Q: What does rev-vdW-DF2 give for SiClCH₃* → CH₃* + SiCl* on Si-terminated PtSi(011) (lattice parameters b < a < c)?
A: The carbon-silicon distance in the activated complex (bond being broken) is 2.19 Å, the magnitude of the imaginary vibrational wavenumber at the saddle point, slab kept rigid is 250 cm⁻¹, the net QTAIM charge on the adsorbate in the transition state is 0.04 e and the ZPE correction to Ea,fwd is -0.05 eV.